formula; space group; case; method; result
Sr2ZrAlO6; No. 225; -; r²SCAN; "electron-phonon coupling strength λ 0.151; conduction-electron mean free path at room temperature 6.753 nm"
InAl2NAs2; No. 119; ε_biax = +3% in the (001) plane; r²SCAN; lowest ω_opt(Γ) (< 0 if imaginary) 69.76 1/cm
Zr3SiC; No. 221; -; GGA-PBEsol; "ρ_calc 5.990 g/cm^3; average nearest-neighbor distance 2.399 Å; lattice parameter a 4.431 Å; average nearest-neighbor distance at the 2-coordinate Zr site 2.215 Å"
mohite (Cu2SnS3); -; at 9 GPa; GGA-PBEsol; lowest ω_opt(Γ) (< 0 if imaginary) 38.98 1/cm